First-principles data

crystal	symmetry	method	states at the Fermi level per eV per atom of its element (Y 4d)	states at the Fermi level per eV per atom of its element (Zr 4d)
orthorhombic YZr$_3$	Pmmn	r2SCAN	0.46	0.74